{"formula": "TlErIn2Br6", "sg": "R3", "xc": "r2SCAN+rVV10", "in-plane (ab) hole effective mass [m_0]": 3.7, "m_h* (∥ c) [m_0]": 2.4}